Calculations on an O atom (bonded to 2 In and 2 Ga; 3.31 Å from the defect) at an O vacancy (charge 0; the missing O was bonded to 2 In and 1 Ga; nearest metals In at 1.6 Å, Ga at 1.8 Å, In at 2.7 Å, Ga at 3.0 Å and Ga at 3.3 Å) in a-In-Ga-O (cation ratio In:Ga = 1:2) with LAK on r2SCAN geometries (remark: such values missed their lab check; a learned potential made the glass) yield a nuclear quadrupole coupling constant C_Q of ¹⁷O of 1.56 MHz.
Calculations on Ir diffusion via vacancies in NbSi2 [#180] (on Nb's site, paired with a vacancy of Nb) with optB86b-vdW on r2SCAN geometries (remark: not checked against measurements; an upper bound; activation energies built on it missed their lab check) yield an energy barrier for migration parallel to [010] of 4.85 eV, an upper-bound activation energy for migration in three dimensions of 5.00 eV and a highest transition-state energy among the impurity hops, referenced to the ground-state impurity–vacancy complex of 4.18 eV.
With ωB97M-V/SMD//B3LYP-D4 with 12 explicit outer waters, we obtain for the reduction of [PtCl2(OH)2(H2O)2] to [PtCl2(OH)2]²⁻ in aqueous solution, taking up 2 e⁻ and releasing 2 H2O (remark: the method's mean absolute error on like measurements is 0.19 V) a standard reduction potential E° versus the standard hydrogen electrode of 0.73 V.
Calculations on a freestanding Hf0.5Zr0.5O2 membrane with (-111) faces and 6 cation layers, derived from the monoclinic P21/c polymorph (Hf and Zr in alternate planes, with 2 H2O taken up on each face, doped with 2 Y for Hf and 1 O vacancy per 44 Å² cell, dopants in the second cation layer at the face with the higher vacuum level before doping) with r2SCAN on r2SCAN+rVV10 geometries (remark: not checked against measurements) yield a dissolution energy of bixbyite Y2O3 with displaced host cations forming monoclinic HfO2 of 0.566 eV per Y.
With r2SCAN with HSE06 band edges, we obtain for Sn on Si's site in Si2CN4 [Aea2] (remark: a further charge may be stable) a max. stable charge state q of 0.00 e and a lowest stable charge state q of -2 e.
With LAK on r2SCAN geometries, we obtain for a Ga atom (bonded to 4 O; 2.00 Å from the defect) at an O vacancy (charge +2; the missing O was bonded to 1 In and 2 Ga; nearest metals Ga at 2.0 Å, In at 2.4 Å, Ga at 3.0 Å, Ga at 3.1 Å and Ga at 3.2 Å) in amorphous In-Ga-Zn-O (In:Ga:Zn = 1:2:1) (remark: such values missed their lab check; a learned potential made the glass) a ⁷¹Ga quadrupolar coupling constant C_Q of -19.4 MHz.
With harmonic transition-state theory on rev-vdW-DF2, we obtain for the reaction Al(N(CH3)2)3* → Al(N(CH3)2)2* + N(CH3)2* on Al/Ni-terminated NiAl(110) precovered with 1.2 iPr-dad per nm² (1.64 nm² cell, iPr-dad: 1,4-diisopropyl-1,4-diazabutadiene) (remark: this method missed its lab check on clean surfaces' barriers; may be too fast, as any rise to the separated fragments isn't counted) a log10 kf(200 °C) in s⁻¹ of 3.4, a log10 kf(300 °C) in s⁻¹ of 5.1 and a log10 kf(400 °C) in s⁻¹ of 6.3.
With HSE06 (relaxed in HSE06), we obtain for Cl interstitial in amorphous In-Ga-Zn-O (In:Ga:Zn = 4:1:1) (at a site where it rests at charge -1 as a chloride ion, with Cl bonded to Zn at 2.33 Å, Zn at 2.52 Å, In at 2.64 Å, Fermi level at the conduction band minimum, against ½Cl2) (remark: a learned potential made the glass; not checked against measurements; one site in one model; includes a lasting rearrangement of the glass) a formation energy of the defect in the -1 charge state of -1.03 eV.